Simulation summary

With PET-OMAD-S (machine-learned potential), we obtain for W2MoGe2Si4 in Fmm2 a lowest q = 0 optical phonon frequency ν$_{opt}$ (minus sign if imaginary) of 126.4 cm-1.
With DFT-LDA, we obtain for TaAg3 in I4/mmm a D(E) averaged from about 0.4 eV below to about 0.4 eV above E$_F$ of 0.483 states/eV per atom.
With Stillinger-Weber (force field), we obtain for the (11$\bar{2}$0) face of rhombohedral ordered ZnS$_{0.5}$Se$_{0.5}$ in R3m, No. 160 (7.9 Å thick film) a γ$_{surf}$ of 1.04 J/m^2.
With SevenNet-0+D3(BJ) (machine-learned potential), we obtain for a neutral vacancy on the S sublattice (site 4 of 5) in trigonal Mo$_4$S$_5$SeTe$_2$ in P3m1, No. 156 (36-atom cell, μ$_i$ = μ$_i$(pure element)) a defect formation enthalpy ΔH$_f$ of 3.36 eV.